Computed values

Calculations on OsNd6Te2 [No. 189] with r2SCAN meta-GGA yield a density ρ of 8.23 g/cm³, a decomposition energy (negative if stable) of 7 meV per atom and a DOS at the Fermi level of 0.80 per eV per atom. With r2SCAN+U, we obtain for lyonsite-type Mo3Zn2Li2O12 a bulk modulus K of 65 GPa. With r2SCAN meta-GGA, we obtain for the (131) surface of TiFe5 [Cmmm] an E_surf of 2.40 J/m^2. With r2SCAN+rVV10, we obtain for the (111) surface of Ca6Al2O [C2/m] (remark: perhaps lowered by a distortion) an E_surf of 0.69 J/m^2. Calculations on SnSc3Te2 [No. 71] with r2SCAN+rVV10 (remark: 81% if the elements aren't told apart) yield a surface area fraction of the dominant form on the equilibrium crystal shape of 47 %. With r2SCAN meta-GGA, we obtain for Zr5Ge3 (10-10) [No. 193] (slab: large) an E_ad of H using r²SCAN of -1.39 eV. Calculations on CaSb4Te7 [No. 164] with r2SCAN+rVV10 yield a computed E_g of 0.45 eV. With r2SCAN+rVV10, we obtain for perovskite CrInO3 a cell volume per atom of 10.4 Å³ per atom. With r2SCAN meta-GGA, we obtain for Ir3Zn8 [C2/m] a shear modulus μ of 61 GPa and a Young's modulus of 163 GPa. With the study of doping limits (r2SCAN, against HSE06's band edges), we obtain for GaInCu2Te4 [No. 82] an E_C − E_F at the n-type doping limit of 0.432 eV and a p-type doping limit above the VBM of -0.30 eV. Calculations on SiSe [No. 14] with r2SCAN meta-GGA yield a density ρ of 3.46 g/cm³, a decomposition energy (negative if stable) of 53 meV per atom and an energy of cohesion of 3.94 eV atom⁻¹. With r2SCAN meta-GGA, we obtain for Pt5MnSb [No. 123] a bulk modulus K of 196 GPa. Calculations on CuNb4Si (111) [No. 124] with r2SCAN meta-GGA yield an E_surf of 2.48 J/m^2. Calculations on spinel Co3S4 with r2SCAN meta-GGA yield a density ρ of 4.81 g/cm³ and an energy of cohesion of 4.25 eV atom⁻¹. Experiment gives it a density of 4.88 g/cm³ (linnaeite, calculated from X-ray cell). Calculations on Al2ZnO4 spinel (100) with r2SCAN meta-GGA (remark: may be polar) yield an E_surf of 2.29 J/m^2. Calculations on a dilute Y solute in Ta5N6 [P63/mcm] with r2SCAN meta-GGA yield an yttrium heat of solution of -3.04 eV, an Y solution enthalpy at saturation of 0.46 eV and an Y-induced volume change per dopant atom of 6.3 Å³. Calculations on Cd8Te7Se [F-43m] with HSE06 with spin-orbit coupling where it matters, at 300 K yield a HSE06 hole DOS mass of 0.81 m0. With r2SCAN meta-GGA, we obtain for Ga2Sr3O6 (100) [No. 139] an E_surf of 0.98 J/m^2. Calculations on Rb2V3O8 [P4bm] with r2SCAN+U yield a bulk modulus K of 42 GPa. Calculations on Zn3Sr2O5 [No. 38] with HSEsol yield a magnetic moment per atom of 0.00 Bohr magnetons per atom. Calculations on the (10-11) surface of AgMo6S8 [R-3] with r2SCAN meta-GGA (remark: on (10−11), C next to Mo, H to Mo and S) yield a dissociation barrier of adsorbed CH4 (r2SCAN) of 1.42 eV, a DFT-r2SCAN reaction barrier for CH4 dissociation starting from the free molecule and clean surface of 1.167 eV and a transition-state energy E_TS for dissociative adsorption of CH4 (r²SCAN) of 1.17 eV. Calculations on Fe4Nd2Ba2O11 [No. 65] with r2SCAN+U (remark: 4f moments left out) yield a maximum magnetic moment on an individual atom of 3.83 Bohr magnetons, a volume magnetization μ_0M of 0.00 T and a lowest energy among non-FM spin configurations, referenced to FM of -294 meV per magnetic atom. With r2SCAN meta-GGA, we obtain for Nb3Ca2O8 [No. 12] a density ρ of 4.67 g/cm³, a decomposition energy (negative if stable) of 103 meV per atom and an energy of cohesion of 6.53 eV atom⁻¹. With r2SCAN+rVV10, we obtain for BeAg2GeTe4 [No. 82] a cell volume per atom of 28.2 Å³ per atom.